First-principles data

Task: estimate the HSE06 result for the N_O defect in a-In-Ga-Zn-O with a cation ratio of In:Ga:Zn = 5:1:6 (on a host O site, original nearest neighbours Zn (2.02 Å), Zn (2.03 Å), In (2.17 Å) and In (2.19 Å)) (remark: a learned potential made the glass; not checked against measurements, and a related check on crystals missed; a single hole may be bound too weakly; one site in one model).
Answer: correlation energy U including structural relaxation 0.02 eV

Task: estimate the PBEsol result for randomly distributed Al vacancies in AlCu (No. 12) (6.0 defects per 100 lattice sites, i.e. 12% of the Al sublattice).
Answer: RMS atomic displacement from lattice sites 0.13 Å and largest principal strain against the perfect crystal at equal volume (in any cell, uncertain by up to 2 points) 2.0 %

Q: What does HSE06 on r²SCAN geometries give for an O atom (bonded to 1 In, 1 Ga and 1 Zn; 3.52 Å from the defect) at interstitial H (charge -1; as a hydroxyl; nearest metals Zn at 2.3 Å, In at 2.5 Å, Ga at 2.6 Å, In at 2.8 Å and In at 3.4 Å) in amorphous indium gallium zinc oxide with an atomic ratio of In:Ga:Zn = 3:2:1 (remark: such values missed their lab check; a learned potential made the glass; it may ionize in a larger cell; metals trap two of the electrons, and in HSE06 such forms are almost never as stable as charge +1)?
A: The ¹⁷O quadrupolar coupling constant C_Q is -5.55 MHz.

Q: What does a collision-limit estimate on ωB97M-V//PBE0-D3(BJ) give for the gas-phase reaction SiH3(nPr) → SiH3 + nPr (remark: not checked against measurements)?
A: The common logarithm of an upper bound on the high-pressure-limit rate constant in s⁻¹ at 200 °C is -20.5, the common logarithm of an upper bound on the high-pressure-limit rate constant in s⁻¹ at 300 °C is -13.6 and the common logarithm of an upper bound on the high-pressure-limit rate constant in s⁻¹ at 400 °C is -8.8.

Q: What does r²SCAN ΔSCF on r²SCAN+rVV10 geometries give for a Hf atom (in C12H27HfO3; bonded to 3 O, and to 3 O of the surface) of the adsorbed product of the step O-H* + Hf(OtBu)4 → O-Hf(OtBu)3* + tBuOH on hydroxylated alpha-phase Al2O3 (0001) with 15.3 × 10¹⁴ bridging OH groups per cm² (adsorbate coverage of 0.73 per nm²) (remark: its lab check passed, but had no case like this; its calibration, in a metal, may not carry over; the product may have lower forms; less sure for a transition metal in a compound)?
A: The EB(Hf 4f7/2) (adsorbate-free surface E_vac = 0, calibrated to one experimental line) is 19.93 eV.

Q: What does r2SCAN give for titanium mononitride (TiN) (No. 225) (compression ∥ [100], all other σij = 0)?
A: The transverse strain along [010] at 12% compressive strain is 2.8 %.

Q: What does HSE06 ΔSCF on r²SCAN+rVV10 geometries give for an O atom (bonded to H and C) of gaseous acetic acid (AcOH) (molecule in vacuo)?
A: The O 1s core-electron binding energy (CEBE) relative to vacuum after calibration to a single measured line is 540.15 eV and the O 1s core-level shift with respect to O bound to 2 H atoms in gaseous H2O is 0.25 eV.

Q: What does PBEsol give for perovskite-type SrTiO3 in which barium replaces 1 of the strontium atoms in 4 formula units (pseudomorphic (001) layer, in-plane strain εxx = εyy = -1%, P4mm, pseudocubic axes b ≥ a, one domain, constant-strain conditions at 0 K) (remark: the same calculation in r2SCAN+rVV10 missed its lab check; for one orientation of the dopants; the cell is polar, so this may be a frozen ferroelectric's response; its symmetry isn't settled; omits the quantum motion that keeps real SrTiO3 non-polar)?
A: The out-of-plane εr between E = −1 and +1 MV/cm is 56.6, the induced polarization along the film normal at E = 1 MV/cm (stiffer bias polarity) is 4.10 μC/cm² and the electrostatic energy density stored at 1 MV/cm in the dielectrically stiffer direction along the film normal is 1.96 J/cm³.

Task: estimate the harmonic transition-state theory on rev-vdW-DF2 result for the reaction dmap* → CH3N(CH3)CHCH(CH3)O* + H* on Si-terminated NiSi2(111) (dmap: 1-dimethylamino-2-propoxide) (remark: this method missed its lab check on barriers; the barrier may be too low, as DFT didn't follow the whole path).
Answer: lg(k_fwd/s⁻¹) at 200 °C 1.0, lg(k_fwd/s⁻¹) at 300 °C 3.3, lg(k_fwd/s⁻¹) at 400 °C 5.0 and log10 of the reverse reaction rate per site in s⁻¹ at unit coverages and 300 °C 6.6

Task: estimate the r²SCAN on HSE06 geometries result for a vacancy of O next to a vacancy of Si in α-quartz SiO2 (P3221) (charge +1, spin 1/2, about C1 symmetry, nucleus: Si with 4 O at 1.57 to 1.90 Å, 1.9 Å from the atom with the most spin) (remark: this charge is never the stable one).
Answer: net spin within the atom's Voronoi cell -0.005 electrons

Task: estimate the optB88-vdW//PBE0-D3(BJ) result for the gas-phase reaction TaH3Cp2 → TaHCp2 + H2 (remark: not checked against measurements).
Answer: enthalpy change for the reaction at 298 K 128.7 kJ mol⁻¹

Task: estimate the HISS result for N at the O position in IGZO (InGaZnO4) (No. 10) (cation-ordered structure, O site coordinated by 3 In + 1 Zn (mean distance 2.12 Å), total magnetic moment 0 μB for q = +5 and 1 μB for q = +4) (remark: it has rearranged away from the named sites; an unsure charge correction; such values missed their lab check).
Answer: vertical emission energy for radiative electron capture at charge state +5 1.64 eV and vertical photoionization energy for hole emission from charge state +5 2.40 eV